Relaxed structures from a DFT study of the aqueous cleavage of the Ge-O bond of GeH(GeH3)2-OH (a cluster model of germanium) by water; 3 further explicit waters

They can include metastable forms and fragments. Learned potentials proposed many of the starting structures.

The reactants' complex (3 Ge, 16 H and 5 O atoms, singlet), relaxed in B3LYP-D4 in a continuum of water:
24
pbc="F F F"
Ge 2.133 -0.508 -1.046
Ge 1.456 0.625 1.011
Ge 0.767 -0.911 2.782
O 0.056 1.758 0.626
O -1.682 -0.211 -2.641
O -0.349 2.093 -2.025
O -1.729 -1.533 -0.252
O -2.299 0.572 1.381
H 2.354 0.498 -2.195
H 1.062 -1.527 -1.482
H 3.454 -1.267 -0.798
H 2.562 1.594 1.489
H 2.019 -1.506 3.459
H -0.067 -2.067 2.197
H -0.075 -0.18 3.847
H -0.803 1.37 0.931
H -0.175 1.999 -1.049
H -1.161 -0.68 -3.309
H 0.529 2.062 -2.434
H -1.177 0.625 -2.462
H -1.682 -1.091 -1.138
H -0.809 -1.752 -0.035
H -2.146 -0.246 0.841
H -2.237 0.282 2.304

The products' complex (3 Ge, 16 H and 5 O atoms, singlet), relaxed in B3LYP-D4 in a continuum of water:
24
pbc="F F F"
Ge 1.424 -2.309 1.337
Ge 1.799 -0.1 0.362
Ge 1.281 0.008 -2.025
O -0.519 2.936 -0.253
O 0.765 1.123 1.272
O -1.4 -0.158 2.363
O -2.324 1.3 -1.484
O -2.075 -1.057 -0.118
H 0.138 -2.935 0.766
H 2.611 -3.233 0.993
H 1.294 -2.216 2.871
H 3.235 0.411 0.625
H 2.438 -0.643 -2.815
H -0.013 -0.765 -2.343
H 1.121 1.465 -2.505
H 0.115 3.275 -0.903
H 0.002 0.675 1.717
H 0.002 2.294 0.301
H -1.694 -0.549 1.5
H -1.108 -0.914 2.895
H -1.662 1.918 -1.078
H -2.014 1.167 -2.393
H -1.261 -1.472 -0.441
H -2.156 -0.219 -0.642

An intermediate (3 Ge, 16 H and 5 O atoms, singlet), relaxed in B3LYP-D4 in a continuum of water:
24
pbc="F F F"
Ge -1.729 2.233 1.892
Ge -0.423 0.636 0.602
Ge -1.089 0.144 -1.692
O -1.525 -1.108 1.358
O 0.015 -2.978 0.43
O 1.059 2.108 -0.033
O 2.121 -1.873 -0.466
O 2.675 0.478 -1.237
H -1.157 2.373 3.316
H -3.186 1.741 1.973
H -1.689 3.602 1.188
H 0.773 -0.042 1.27
H -0.795 1.37 -2.578
H -2.604 -0.139 -1.703
H -0.343 -1.082 -2.247
H -2.42 -1.211 0.997
H 1.734 1.54 -0.549
H 0.299 -3.597 1.119
H 0.718 2.767 -0.66
H -0.98 -1.902 1.022
H 2.675 -2.518 -0.928
H 0.894 -2.539 0.063
H 2.532 0.501 -2.195
H 2.443 -0.504 -0.941
